crystal  space group  case  method  E<sub>vac</sub> − E<sub>CBM</sub> [eV]
SrCaAuN  Cmcm  (110) surface, 10.8 Å film  SCAN  2.28
MnSb<sub>2</sub>O<sub>6</sub>(11-20) surface  #162  10.4 Å film  HSE12s  5.59
Cd<sub>2</sub>ZnSe<sub>3</sub>(010) surface  #44  12.6 Å film  HSE  4.05
Zr<sub>3</sub>S<sub>2</sub>Se<sub>4</sub>  -  atomically thin sheet  GGA-PBEsol  5.24